GaCaLiN2 (010) surface (P21/c, #14), 13.8 Å thick film; MS1; CBM depth below vacuum 1.79 eV
Cu2Pt3 (P-3m1, #164); SevenNet-0 (machine-learned potential); Voigt–Reuss–Hill shear modulus 48.30 GPa; VRH Young's modulus 134.2 GPa; elastic constant C11 322.7 GPa; elastic constant C12 200.8 GPa; elastic constant C13 131.3 GPa; elastic constant C33 266.3 GPa
ZnCu2Au (100) surface (I4/mmm, #139), 3.8 Å thick film; DFT (LDA) (remark: doubtful: it includes the strain energy of another functional's geometry); E_surf 1.84 J/m²
NiLaO6I (P312, #149); DFT (LDA) (remark: doubtful); reciprocal of the direction-averaged inverse hole effective mass 6.771 m_e
SrLaGaO4 (I4mm), (100) surface, 7.7 Å film; SevenNet-l3i5 (machine-learned potential); E_surf 0.86 J/m²
AlTaTi6C4 (P-6m2, #187), neutral Ti-site vacancy (VTi) (site 2 of 3), 48-atom supercell; DFT-r2SCAN; mean outward relaxation of the nearest neighbours around the defect 0.047 angstrom; displacement d_max of the most displaced host atom 0.111 angstrom
CuHfSc (100) surface (P4/nmm, #129), 7.8 Å thick film; WC; density of states within about 0.2 eV of the Fermi energy 1.380 states/eV per atom
InPt4 (100) surface (I4/m, #87), 6.3 Å thick film; DFT-HSE06 (remark: doubtful); density of states within about 0.2 eV of the Fermi energy 0.616 states/eV per atom